DFT results

| Formula | Symmetry | Theory | Shear elastic modulus [GPa] | Young modulus [GPa] | Poisson ratio | Crystal density [g/cm³] | Bulk modulus [GPa] | Universal elastic anisotropy index |
|---|---|---|---|---|---|---|---|---|
| Sn2CuAs3 | Cc, no. 9 | r²SCAN+rVV10 | 32.5 | 83.8 | 0.29 | 5.77 | 65.6 | 0.64 |
| luzonite-type Ga3InN4 | - | r²SCAN | 91.9 | 235 | 0.28 | 6.39 | 179 | 1.0 |
| HfSc3C2S2 | P3m1, no. 156 | r²SCAN | 107 | 258 | 0.20 | 5.48 | 145 | 0.01 |
| HfTiRh2Bi2 | Pm | r²SCAN | 50.4 | 135 | 0.34 | 11.2 | 137 | 0.01 |
| Ba4Ge2Te5Se3 | P1, no. 1 | r²SCAN+rVV10 | 13.6 | 35.3 | 0.30 | 5.35 | 28.7 | 1.7 |
| Sn4FeY2 | Amm2, no. 38 | r²SCAN | 28.3 | 74.3 | 0.31 | 6.87 | 66.7 | 0.51 |
| NaH2As3O9 | P-1 | r²SCAN | 27.1 | 67.0 | 0.24 | 3.75 | 40.1 | 1.9 |
| Al8Rh2Ge | C2/m, no. 12 | r²SCAN | 63.0 | 161 | 0.28 | 4.82 | 120 | 0.35 |
| CuPd2Fe | I4/mmm, no. 139 | r²SCAN | 68.4 | 182 | 0.33 | 10.2 | 181 | 1.5 |
| Al4ZnMg | Cmc21, no. 36 | r²SCAN | 29.8 | 79.2 | 0.33 | 3.29 | 77.1 | 0.28 |
| YMoO3 | Pnma | r²SCAN+U | 71.3 | 190 | 0.33 | 6.25 | 181 | 0.39 |
| Al4NiMn3 | P4/mmm, no. 123 | r²SCAN | 81.7 | 194 | 0.19 | 5.18 | 102 | 1.6 |